Within PBE+D3(BJ), BiSbSeTe<sub>2</sub> [P2<sub>1</sub>/m] is found to have a formation energy from the elements of -0.2 eV atom⁻¹. Sr2ZrSnO6 [Pmm2] was studied in PBEsol, where its formation energy from the elements equals -2.8 eV atom⁻¹. Co<sub>2</sub>PtNi<sub>2</sub> [R3m] was studied in r2SCAN (remark: doubtful: it includes the strain energy of another functional's geometry), where its formation energy from the elements equals 0.0 eV atom⁻¹. Within rev-vdW-DF2, TiSiN<sub>2</sub>O [Cc] (remark: doubtful: it includes the strain energy of another functional's geometry) is found to have a formation energy from the elements of -1.8 eV atom⁻¹. HgAg<sub>6</sub>Cl<sub>8</sub> [Fm-3m] was studied in WC (remark: doubtful: it includes the strain energy of another functional's geometry), where its formation energy from the elements equals -0.5 eV atom⁻¹. ordered In<sub>0.6</sub>Ga<sub>0.2</sub>Al<sub>0.2</sub>Sb [Cm] was studied in SevenNet-l3i5 (machine-learned potential), where its formation energy from the elements equals -0.1 eV atom⁻¹. Within PBE, C<sub>3</sub>Si [R3m] is found to have a formation energy from the elements of 0.4 eV atom⁻¹. La<sub>7</sub>Pd<sub>3</sub> [P6<sub>3</sub>mc] was studied in MACE-MPA-0 (machine-learned potential), where its formation energy from the elements equals -0.5 eV atom⁻¹. Within PBEsol, a freestanding sheet of ordered Ta<sub>0.5</sub>Nb<sub>0.5</sub>SSe is found to have a formation energy from the elements of -1.0 eV atom⁻¹. ordered In<sub>0.5</sub>Ga<sub>0.25</sub>Al<sub>0.25</sub>Sb [Pmm2] was studied in PBE, where its formation energy from the elements equals -0.1 eV atom⁻¹. Si<sub>3</sub>C [P-3m1] was studied in PBEsol (remark: doubtful: it includes the strain energy of another functional's geometry), where its formation energy from the elements equals 0.9 eV atom⁻¹. Within PBEsol, AuAg<sub>2</sub>In<sub>2</sub> [Aea2] is found to have a formation energy from the elements of 0.0 eV atom⁻¹.